Simulation summary

According to r2SCAN meta-GGA, interstitial-type H defect near the boundary of non-crystalline SiO₂ on non-crystalline InGaZnO₄ (1.9 Å into the amorphous InGaZnO4 from interface 2, bonded to 1 O at charge +1, bonded to 1 Zn at charge -1) (remark: one site in one model; one charge is only metastable; the H stays a proton, with its electrons on the stack's own atoms; the same calculation in HSE06 missed its lab check) has a (+1/0) charge transition level above the a-InGaZnO₄ VBM of 3.03 eV. At the LAK on r²SCAN geometries level, a Zn atom (bonded to 4 O; 3.31 Å from the defect) at an O vacancy (charge 0; the missing O was bonded to 1 In, 1 Ga and 2 Zn; nearest metals Zn at 1.4 Å, Zn at 1.7 Å, In at 2.3 Å, Ga at 2.7 Å and Ga at 3.1 Å) in InGaZnO₄ quenched into the amorphous state at 3 K ps⁻¹ (remark: such values missed their lab check; a learned potential made the glass; includes a lasting rearrangement of the glass) shows a ⁶⁷Zn quadrupolar coupling constant C_Q of -27.2 MHz. According to optB88-vdW//r²SCAN+rVV10, HfCl4 adsorbed on a full inhibitor layer of butanoic acid (bound by nPrCOOH + NH2* → C4H7O2* + NH3; 4.3 per nm²), less one molecule per cell, on amorphous Si3N4 with 4.3 NH2 and 4.3 NH per nm² (1.16 nm² cell) (remark: not checked against measurements; one patch of a glass that a learned potential made; the slab has a lower form) has an adsorption energy for molecular (undissociated) adsorption, negative if favourable of -1.46 eV. At the transition-state theory on rev-vdW-DF2//r²SCAN+rVV10 level, the reaction HfCp(NMe2)3 → C11H22HfN3* + H* (by C-H scission; HfCp(NMe2)3 = (cyclopentadienyl)tris(dimethylamido)hafnium) at a full inhibitor layer of bis(dimethylamino)dimethylsilane (bound by SiMe2(NMe2)2 → SiC6H17N2* + ½ H2; 1.9 per nm²) on Ru (0001), bare (1.57 nm² cell, gas at 10 Pa) (remark: not checked against measurements; an unconfirmed saddle; assumes that the H is carried off; the inhibitors move aside, over an unknown barrier; with estimated vibrations) shows a log10 of the net turnover frequency in s⁻¹ at 150 °C, neglecting competing reactions of -12.1, a log10 of the net turnover frequency in s⁻¹ at 250 °C, neglecting competing reactions of -11.1 and a log10 of the net turnover frequency in s⁻¹ at 350 °C, neglecting competing reactions of -10.4.